DFT results

Q: What does PW6B95-D3(BJ)//ωB97X-D3(BJ) give for the product complex of the gas-phase ligand exchange Pt(MeCp)(CH3)3 + AlI3 → Pt(MeCp)(CH3)2I + Al(CH3)I2 (singlet) (remark: not checked against measurements; a run didn't converge)?
A: The enthalpy at 298 K relative to the separated reactants is -94.5 kJ/mol.

Q: What does CCSD(T)//PBE0-D3(BJ) give for the gas-phase reaction B(OEt)3 + HF → BF(OEt)2 + EtOH (remark: not checked against measurements; the barrier from the reactants' complex may be much higher)?
A: The activation enthalpy at 298 K (one step, from separated reactants) is 74.6 kJ/mol.

Q: What does rev-vdW-DF2 give for an adlayer of CHC on Al-terminated Al3Ti(110) (1.4 nm² cell) (remark: not checked against measurements; the surface itself rearranges; lies above a mixture of thinner and denser layers in rev-vdW-DF2)?
A: The mean formation energy per adsorbate (2.9 per nm², against CH4(g) and H2(g)) is 2.99 eV.

Task: estimate the scalar-relativistic Hartree-Fock result for a two-atom system of uncharged O and Sb in free space (lowest-energy electronic solution found, vs. two non-interacting atoms) (remark: not checked against measurements).
Answer: interaction energy (1.1 Å apart) 43.71 eV, interaction energy (1.2 Å apart) 25.11 eV, interaction energy (1.3 Å apart) 13.56 eV, interaction energy (1.4 Å apart) 6.654 eV, interaction energy (1.5 Å apart) 2.741 eV and interaction energy (1.6 Å apart) 0.725 eV

Q: What does optB88-vdW//rev-vdW-DF2 give for the reaction CoH(PF3)4(g) + 2 SiHCl3(g) → CoSi(s) + SiCl4(g) + 4 PF3(g) + 1/2 H2(g) + 2 HCl(g) (remark: this method missed its lab check, putting depositions too far uphill)?
A: The electronic reaction energy is 2.62 eV, the reaction free energy with each gas at 1 bar (200 °C) is -0.81 eV, the reaction free energy with each gas at 1 bar (300 °C) is -1.46 eV and the reaction free energy with each gas at 1 bar (400 °C) is -2.10 eV.

Task: estimate the rev-vdW-DF2 result for Mo(CO)4 adsorbed on the Mo(321) surface (remark: this method missed its lab check).
Answer: formation energy (against Mo(s), CH4(g), H2O(g) and H2(g)) 2.87 eV

Task: estimate the CCSD(T)//ωB97X-D3(BJ) result for gaseous SnMe2(OMe) (name: methoxodimethyltin) (remark: not checked against measurements).
Answer: vertical ionization energy 7.44 eV, adiabatic ionization energy 6.52 eV, vertical electron affinity 1.35 eV, adiabatic electron affinity 2.00 eV and anion vertical detachment energy 2.53 eV

Task: estimate the HSE06 (relaxed in HSE06) result for a substitutional nitrogen impurity (N_O) in amorphous InGaZnO4 (on a host O site, original nearest neighbours Ga (1.85 Å), Ga (1.86 Å) and Zn (2.11 Å)) (remark: a learned potential made the glass; not checked against measurements, and a related check on crystals missed; the RPA puts such levels lower in energy; one site in one model; includes a lasting rearrangement of the glass).
Answer: transition level below conduction band (+1/-1) 0.78 eV

Q: What does rev-vdW-DF2 give for one Rh atom filling a single Ni vacancy 0.3 Å beneath the Ni/Si-terminated (111) facet of NiSi (c > a > b cell setting)?
A: The height of Rh above the clean surface's top atoms is -0.18 Å, the displacement of Rh from the lattice site is 0.10 Å, the distance from Rh to the nearest Si is 2.30 Å, the distance from Rh to the nearest Ni is 2.69 Å, the Bader charge of Rh is -1.02 e and the largest displacement of a host atom is 0.15 Å.

Task: estimate the DFT (PBEsol) result for monoclinic P21/c ZrO2 with uncompensated V_O on 1.56% of the O sites (Zr32O63 supercell, zero stress) (remark: not checked against measurements).
Answer: mean static permittivity (at fixed strain) 20.7, mean optical permittivity 5.53, lowest principal static permittivity (at fixed strain) 16.8, middle principal static permittivity (at fixed strain) 21.6 and highest principal static permittivity (at fixed strain) 23.7

Task: estimate the r2SCAN+rVV10 result for the reaction O-H* + AlMe2(OiPr) → O-AlMe(OiPr)* + CH4 (AlMe2(OiPr) = isopropoxodimethylaluminium) on amorphous SiO2 film surface with an areal OH density of 4.1/nm² (lateral cell area: 1.45 nm²) (remark: not checked against measurements; one patch of a glass that a learned potential made; the slab has a lower form).
Answer: reaction energy (from the separated reactants to the separated products) -3.22 eV

Task: estimate the scalar-relativistic PBE0 result for an isolated pair of neutral Ga and Sr atoms (lowest electronic state found, relative to the separate atoms) (remark: not checked against measurements).
Answer: interaction energy (0.25 Å apart) 11898.8 eV, interaction energy (0.3 Å apart) 7638.1 eV, interaction energy (0.35 Å apart) 5121.4 eV, interaction energy (0.4 Å apart) 3579.6 eV, interaction energy (0.45 Å apart) 2550.1 eV and interaction energy (0.5 Å apart) 1868.0 eV